formula; case; method; Ti Bader charge (ground state) [e]; full span of initial-state Ti 2p3/2 XPS shifts within the set of like atoms (highest − lowest) [eV]
clean (101)-oriented anatase-type TiO2 surface; "surface Ti atom (bonded to 5 O, and to Cl of the adsorbate; 0.8 Å below the adsorbate-free surface's top heavy atom; one of 3 alike) beside intact adsorbed TiCl4, surface coverage 0.86 nm⁻²"; r2SCAN on r2SCAN+rVV10 geometries; 2.28; 0.24